* AlCu3Ti2 (P63/mmc, No. 194), neutral Al-on-Ti antisite defect (Al(Ti)), supercell of 36 atoms: r2SCAN+D3(BJ)-ATM density of states within about 0.4 eV of the Fermi energy 0.601 states/eV per atom, near-E_F spin polarization 10.06 %, net magnetic moment of the simulation cell (spin only) 14.92 μ_B, maximum local spin moment 1.168 μ_B
* Ni2PtMo (I4/mmm, No. 139), (100)-oriented surface, 9.3 Å slab: r²SCAN density of states within about 0.2 eV of the Fermi energy 0.893 states/eV per atom
* VWTa2S8 (Imm2, No. 44): rVV10 density of states within about 0.4 eV of the Fermi energy 0.571 states/eV per atom
* CrAlSe3 (P21/m), sheet, 2 layers: LDA ionization potential 5.71 eV
* InAuSb (P3m1, No. 156), (11-20)-oriented surface, 12.2 Å slab: r²SCAN mean NN distance 2.760 Å, slab thickness d between the centres of the outermost atoms 10.32 Å, shortest nearest-neighbor distance 2.717 Å
* Pt7PdGe2Si6 (Pm), neutral Pt vacancy (site 3 of 7), 32-atom cell: r²SCAN average outward breathing displacement of the defect's nearest neighbours -0.103 Å, largest atomic shift in the host crystal 0.541 Å
* BaNiSb (P213), (110) surface, 9.7 Å film: HSE electron work function 2.45 eV
* ZnCu2Au (P4/mmm, No. 123), In replacing Zn (In(Zn)), 1 in every 8 substituted: LDA density of states within about 0.4 eV of the Fermi energy 0.307 states/eV per atom